Simulation summary

compound & space group & system & theory & remark & result \\
\hline
Ca$_{3}$PdIn$_{3}$Sn$_{2}$ & P-62m, No. 189 & (10-10) surface plane, 13.1 Å film & BEEF-vdW & doubtful & electronic density of states near the Fermi level (within about 0.2 eV) 0.521 states/eV per atom \\
YTaIr$_{2}$Sb$_{2}$ & Pmn2$_{1}$, No. 31 & (100) surface plane, 11.2 Å film & HSE06 hybrid DFT & - & ionization potential 4.15 eV \\